rhombohedral Ge3Mn2O8 [R-3m]
functional: harmonic phonons (r2SCAN+U+rVV10, with PBEsol+U's Born charges)
lowest optical phonon at Γ (negative if imaginary) by r2SCAN+U: 148 cm⁻¹
highest phonon at Γ without the LO shift by r2SCAN+U: 715 cm⁻¹
lowest phonon among the waves that double the cell (negative if imaginary) by r2SCAN+U: 61 cm⁻¹
most imaginary phonon (negative, or 0 if there is none) by r2SCAN+U: 0 cm⁻¹
top of the phonon spectrum by r2SCAN+U: 755 cm⁻¹
mean phonon frequency by r2SCAN+U: 401 cm⁻¹